Calculated properties

According to DFT-r2SCAN, hcp Zn (P63/mmc, No. 194) (-2% uniaxial deformation along [0001]) has a lowest zone-center optical phonon frequency (negative if imaginary) of 82.48 cm^-1.
At the Tersoff (force field) level, hexagonal-diamond Ge (P63/mmc) (at 4.5 GPa) shows a lowest zone-center optical phonon frequency (negative if imaginary) of 112.0 cm^-1.
At the PET-OMAD-S (machine-learned potential) level, Y2PdInPb4 (P4/mmm) shows a lowest zone-center optical phonon frequency (negative if imaginary) of 43.82 cm^-1.
At the DFT-PBEsol level, gamma-SnF2 (P41212, No. 92) (under biaxial strain of +2% in the (001) plane) shows a lowest zone-center optical phonon frequency (negative if imaginary) of 42.86 cm^-1, an ε∞ (isotropic average) of 3.585, a long-wavelength refractive index n∞ averaged over polarisation directions of 1.893 and a double refraction (ne − no) of 0.006.